{"compound": "amorphous Ta2O5 with a surface OH density of 4.7 nm⁻²", "system": "Al atom (in CH3Al; bonded to C, and to 3 O of the surface) of the adsorbed product of the step O-H* + O-AlMe2* → (O)2AlMe* + CH4 (earlier: AlMe3 monomer binds at O-H and loses Me as CH4), coverage 0.79 per nm²", "method": "r2SCAN+rVV10", "remark": "one small patch, and a learned potential made the glass; the surface is metastable, as it has a lower form; the product may have lower forms", "bond length Al-C [Å]": 1.94, "shortest bond length Al-O (to the surface) [Å]": 1.75, "longest bond length Al-O (to the surface) [Å]": 1.89, "height above the adsorbate-free surface's top heavy atom [Å]": -1.3}